Relaxed structures from a DFT study of the gas-phase abstraction Ru(Me-amd)2(CO)2 + CH3 → Ru(CH3NC(CH2)NCH3)(Me-amd)(CO)2 + CH4; Me-amd: N,N'-dimethylacetamidinate

They can include metastable forms and fragments. Learned potentials proposed many of the starting structures.

The reactants' complex (11 C, 21 H, 4 N, 2 O and 1 Ru atoms, doublet), relaxed in ωB97X-D3(BJ):
39
pbc="F F F"
Ru 1.214 -0.281 -0.289
C -1.373 1.671 0.419
H -0.856 2.55 0.004
H -2.118 1.343 -0.334
H -1.929 2.006 1.313
N -0.402 0.655 0.723
C -0.674 -0.444 1.422
C -1.926 -0.623 2.235
H -2.032 0.209 2.947
H -1.925 -1.565 2.796
H -2.806 -0.614 1.572
N 0.292 -1.328 1.259
C 0.411 -2.627 1.86
H 0.217 -3.43 1.125
H 1.437 -2.773 2.238
H -0.279 -2.767 2.708
C 1.743 2.174 -2.39
H 2.84 2.114 -2.305
H 1.505 2.439 -3.433
H 1.408 3.006 -1.743
N 1.162 0.92 -1.993
C 0.055 0.37 -2.462
C -0.812 0.921 -3.561
H -0.286 1.676 -4.158
H -1.146 0.113 -4.228
H -1.709 1.389 -3.126
N -0.227 -0.733 -1.778
C -1.494 -1.411 -1.82
H -2.288 -0.867 -1.272
H -1.853 -1.573 -2.852
H -1.39 -2.4 -1.348
C 2.504 0.524 0.8
O 3.293 1.054 1.441
C 2.456 -1.483 -1
O 3.192 -2.249 -1.431
C 0.93 0.505 4.168
H 0.862 0.942 5.166
H 1.276 -0.523 4.045
H 0.73 1.112 3.282
